Crystal & Case & Method & Calculated least direct gap [eV] \\
\hline
iridarsenite (iridium diarsenide) & geometry: r2SCAN & r²SCAN0 & 2.31 \\